DFT results

- CuHfTiS4 (Imma): r2SCAN Cu–S nearest-neighbor distance 2.27 angstrom, Ti–S nearest-neighbor distance 2.48 angstrom, Hf–S nearest-neighbor distance 2.54 angstrom